First-principles data

Q: What does r²SCAN give for Ce4NpS10 (cerium neptunium sulfide) [I4/m, tetragonal]?
A: The first-neighbor distance r(Np–S) is 2.81 Å and the first-neighbor distance r(Ce–S) is 2.84 Å.

Task: estimate the r2SCAN+rVV10 result for PaCs2SeI5 [I4mm, tetragonal].
Answer: first-neighbor distance r(Pa–Se) 2.54 Å, first-neighbor distance r(Pa–I) 3.00 Å and first-neighbor distance r(Cs–I) 4.10 Å

Task: estimate the r²SCAN result for K2Sc2SnO6 (potassium scandium tin oxide) [C2/m, monoclinic].
Answer: first-neighbor distance r(Sn–O) 2.08 Å, first-neighbor distance r(Sc–O) 2.12 Å and first-neighbor distance r(K–O) 2.75 Å

Task: estimate the r2SCAN+rVV10 result for Cs4Br3Cl [Cmmm].
Answer: first-neighbor distance r(Cs–Cl) 3.51 Å and first-neighbor distance r(Cs–Br) 3.58 Å

Task: estimate the r²SCAN result for the La-Y-In compound LaYIn2 [Fm-3m, cubic].
Answer: first-neighbor distance r(La–In) 3.34 Å and first-neighbor distance r(Y–In) 3.34 Å

Q: What does r²SCAN give for the Ba-Pd-Au compound BaPd2Au [R-3m, rhombohedral]?
A: The first-neighbor distance r(Pd–Au) is 2.72 Å and the first-neighbor distance r(Ba–Pd) is 2.97 Å.

Q: What does r²SCAN give for Ti2Fe2Rh2GaAl [P-4m2]?
A: The first-neighbor distance r(Rh–Al) is 2.56 Å, the first-neighbor distance r(Ti–Fe) is 2.56 Å, the first-neighbor distance r(Ti–Rh) is 2.56 Å and the first-neighbor distance r(Fe–Ga) is 2.57 Å.

Q: What does r2SCAN+U+rVV10 give for TiCl3 (titanium chloride) [P3_1, trigonal]?
A: The first-neighbor distance r(Ti–Cl) is 2.39 Å.

Task: estimate the r2SCAN+rVV10 result for Rb2Ce2MgSe6 [C2/m].
Answer: first-neighbor distance r(Mg–Se) 2.79 Å, first-neighbor distance r(Ce–Se) 2.85 Å and first-neighbor distance r(Rb–Se) 3.43 Å

Q: What does r²SCAN give for the V-Mo compound V5Mo7 [C2/m, monoclinic]?
A: The smallest vanadium–vanadium separation d_min is 2.62 Å and the first-neighbor distance r(V–Mo) is 2.64 Å.

Task: estimate the r²SCAN result for TiVMo2 [F-43m].
Answer: first-neighbor distance r(Ti–Mo) 2.71 Å, first-neighbor distance r(Ti–V) 2.71 Å and first-neighbor distance r(V–Mo) 2.71 Å

Task: estimate the r²SCAN result for the La-Mg-Au-Zn compound LaMgAu2Zn [I-4m2, tetragonal].
Answer: first-neighbor distance r(Au–Zn) 2.71 Å, first-neighbor distance r(Mg–Au) 2.71 Å and first-neighbor distance r(La–Au) 3.26 Å

Task: estimate the r2SCAN+rVV10 result for Ag5PTe2Se4 [Amm2, orthorhombic].
Answer: first-neighbor distance r(P–Se) 2.22 Å, first-neighbor distance r(Ag–Se) 2.66 Å and first-neighbor distance r(Ag–Te) 2.76 Å

Q: What does r²SCAN give for Na2SbO6H5 [P-1, triclinic]?
A: The first-neighbor distance r(O–H) is 0.98 Å, the first-neighbor distance r(Sb–O) is 1.92 Å and the first-neighbor distance r(Na–O) is 2.35 Å.

Q: What does r²SCAN give for Zr4AuN2 (zirconium gold nitride) [Cmcm, orthorhombic]?
A: The first-neighbor distance r(Zr–N) is 2.26 Å and the first-neighbor distance r(Zr–Au) is 2.77 Å.

Q: What does r²SCAN give for Sc2PdGa [P4/mmm]?
A: The first-neighbor distance r(Sc–Pd) is 2.85 Å and the first-neighbor distance r(Sc–Ga) is 2.90 Å.

Q: What does r²SCAN give for the Y-Au compound YAu3 [Pmmn, orthorhombic]?
A: The smallest gold–gold separation d_min is 2.93 Å and the first-neighbor distance r(Y–Au) is 2.99 Å.

Task: estimate the r²SCAN result for the Mn-Pd-Sn compound MnPd2Sn4 [R-3m, rhombohedral].
Answer: first-neighbor distance r(Mn–Pd) 2.66 Å and first-neighbor distance r(Pd–Sn) 2.71 Å

Task: estimate the r²SCAN result for the Ca-Ni-Al compound Ca3Ni7Al2 [R-3m, rhombohedral].
Answer: first-neighbor distance r(Ni–Al) 2.40 Å, smallest nickel–nickel separation d_min 2.48 Å, first-neighbor distance r(Ca–Ni) 2.93 Å and first-neighbor distance r(Ca–Al) 2.98 Å

Task: estimate the r²SCAN result for the Ni-Pt-Ga compound Ni8Pt6Ga [P-1, triclinic].
Answer: first-neighbor distance r(Ni–Pt) 2.54 Å, smallest nickel–nickel separation d_min 2.57 Å and first-neighbor distance r(Pt–Ga) 2.57 Å

Q: What does r²SCAN give for BaLa2In2S7 [Pbam]?
A: The first-neighbor distance r(In–S) is 2.47 Å, the first-neighbor distance r(La–S) is 2.89 Å and the first-neighbor distance r(Ba–S) is 3.32 Å.

Task: estimate the r²SCAN result for TbPd2Ge [Pnma].
Answer: first-neighbor distance r(Pd–Ge) 2.52 Å and first-neighbor distance r(Tb–Ge) 3.00 Å

Task: estimate the r2SCAN+rVV10 result for Cs2MnGaS4 [Fddd].
Answer: first-neighbor distance r(Ga–S) 2.28 Å, first-neighbor distance r(Mn–S) 2.29 Å and first-neighbor distance r(Cs–S) 3.57 Å

Task: estimate the r²SCAN result for SrHfAs2O8 [P-3, trigonal].
Answer: first-neighbor distance r(As–O) 1.65 Å, first-neighbor distance r(Hf–O) 2.05 Å and first-neighbor distance r(Sr–O) 2.72 Å

Q: What does r²SCAN give for Ce3GeO8 [I-42m, tetragonal]?
A: The first-neighbor distance r(Ge–O) is 1.79 Å and the first-neighbor distance r(Ce–O) is 2.20 Å.

Q: What does r²SCAN give for Ti3Ni4As4 (titanium nickel arsenide) [I-42m, tetragonal]?
A: The first-neighbor distance r(Ni–As) is 2.39 Å and the first-neighbor distance r(Ti–Ni) is 2.39 Å.

Task: estimate the r²SCAN result for the Ni-Pt-Al compound Ni3Pt4Al [I4/mmm, tetragonal].
Answer: first-neighbor distance r(Ni–Pt) 2.62 Å and first-neighbor distance r(Pt–Al) 2.63 Å

Q: What does r²SCAN give for Rb2RhNp3O12 (rubidium rhodium neptunium oxide) [P-1, triclinic]?
A: The first-neighbor distance r(Rh–O) is 1.93 Å, the first-neighbor distance r(Np–O) is 1.94 Å and the first-neighbor distance r(Rb–O) is 3.22 Å.

Q: What does r²SCAN give for K2YNb6Cl18 [R-3]?
A: The first-neighbor distance r(Nb–Cl) is 2.46 Å, the first-neighbor distance r(Y–Cl) is 2.66 Å and the first-neighbor distance r(K–Cl) is 3.44 Å.

Q: What does r²SCAN give for Li4Sc3US8 (lithium scandium uranium sulfide) [R-3m, rhombohedral]?
A: The first-neighbor distance r(Li–S) is 2.60 Å, the first-neighbor distance r(Sc–S) is 2.61 Å and the first-neighbor distance r(U–S) is 2.72 Å.

Task: estimate the r2SCAN+rVV10 result for Ca2CuZn2Sb3 (calcium copper zinc antimonide) [P6_3/mmc, hexagonal].
Answer: first-neighbor distance r(Cu–Sb) 2.55 Å, first-neighbor distance r(Zn–Sb) 2.68 Å and first-neighbor distance r(Ca–Sb) 3.19 Å

Task: estimate the r2SCAN+rVV10 result for K4Ag3Br10 (potassium silver bromide) [I4/mmm, tetragonal].
Answer: first-neighbor distance r(Ag–Br) 2.64 Å and first-neighbor distance r(K–Br) 3.22 Å